Computed values

Task: estimate the rVV10 result for TiHfS4 [P-6m2].
Answer: formation energy -1.4 eV per atom

Q: What does r²SCAN+D3(BJ)-ATM give for NiAs-type MgTe [P63/mmc]?
A: The static dielectric constant is 17.
In experiments on MgTe (β, wurtzite, P63mc), the static permittivity is 6.1.

Q: What does DFT-PBEsol give for Y2SSe2 [Immm] (-3% biaxial strain in the (100) plane)?
A: The energy relative to the unstrained cell is 21.38 meV/atom and the mean in-plane stress, positive in tension is -4.459 GPa.

Q: What does DFT (LDA) give for RbMgBi [P4/nmm] (-0.75% biaxial strain in the (110) plane)?
A: The calculated smallest direct gap is 0.528 eV.

Task: estimate the DFT-PBEsol result for FePtMnNi5 [P4/mmm, no. 123].
Answer: volume 11 Å³ per atom

Task: estimate the HSE03 result for Hf4N [Pm-3m, no. 221] (remark: without LO-TO splitting).
Answer: highest zone-center phonon 480 cm⁻¹

Task: estimate the BEEF-vdW result for MoVS4 [P2/m, no. 10] (remark: doubtful: it relaxed to a cell whose proportions differ from the given one's by over 8%).
Answer: density of states within about 0.2 eV of the Fermi level 0.544 states/eV per atom

Q: What does AM05 give for In2AlGaP2Sb2 [Cm, no. 8] (-1.6% biaxial strain in the (010) plane)?
A: The calculated smallest direct gap is 0.520 eV.

Task: estimate the PBEsol+SOC result for RbBaBi [P63/mmc, no. 194] (on the lattice of RbBaSb) (remark: doubtful: the gap is so narrow that the bands may be crossed or inverted).
Answer: calculated band gap 0.1 eV

Task: estimate the DFT-HSE06 result for PtPdAl2 [Fm-3m, no. 225] (remark: doubtful: it includes the strain energy of another functional's geometry).
Answer: formation energy -1.1 eV per atom

Q: What does DFT-r2SCAN give for MnFeNiGa [F-43m, no. 216] (at 5 GPa)?
A: The lowest optical phonon at the zone centre (negative if imaginary) is 229.2 cm⁻¹.

Task: estimate the DFT-HSE06 result for AgGaSeTe [Cc, no. 9] (at 6 GPa).
Answer: calculated band gap 1.6 eV

Q: What does DFT-r2SCAN give for Hf4AsGeN2 [P-6m2, no. 187]?
A: The volume is 15 Å³ per atom.

Q: What does DFT-PBEsol give for Mg2CdHgSe4 [I-4, no. 82]?
A: The calculated smallest direct gap is 1.078 eV.

Q: What does DFT-HSE06 give for K2SrPb2Se4 [C2/m] (remark: without LO-TO splitting)?
A: The highest zone-center phonon is 180 cm⁻¹.

Task: estimate the B3LYP result for GeSi7 [R3m, no. 160].
Answer: calculated band gap 1.8 eV

Task: estimate the DFT (LDA) result for ZnSiN2 [R3m].
Answer: formation energy -0.8 eV per atom

Q: What does PET-OMAD-S (machine-learned potential) give for ZrVGa [P4/nmm, no. 129] (on the lattice of ZrVSi)?
A: The lowest optical phonon at the zone centre (negative if imaginary) is 109.6 cm⁻¹.

Task: estimate the PBEsol+DMFT result for VFe3 [Pm-3m, no. 221] (+1% uniaxial strain along [111]).
Answer: largest lasting moment of a d shell in the paramagnet 0.935 μB, largest instantaneous moment of a d shell 2.027 μB and mass enhancement of the quasiparticles 2.310

Q: What does DFT-PBEsol give for NbNi3 [Pmmn] (-2% uniaxial strain along [010])?
A: The lowest optical phonon at the zone centre (negative if imaginary) is 142.4 cm⁻¹.

Q: What does DFT-r2SCAN give for IrPtCu2 [P4mm, no. 99] (on the lattice of IrNiCu2)?
A: The phonon-limited resistivity at 300 K is 10 μΩ cm.

Q: What does DFT-r2SCAN give for Ca2SnGeSe4 [P2/m, no. 10] (-2.25% biaxial strain in the (001) plane, other dimensions held) (remark: without LO-TO splitting)?
A: The highest zone-center phonon is 234 cm⁻¹.

Q: What does DFT-r2SCAN give for Al3PAsSb [C222, no. 21] (-3% uniaxial strain along [010]) (remark: without LO-TO splitting)?
A: The highest zone-center phonon is 404 cm⁻¹.

Q: What does PET-OMat-S (machine-learned potential) give for Pb2SeTe [I-42d, no. 122] (remark: without LO-TO splitting)?
A: The highest zone-center phonon is 117 cm⁻¹.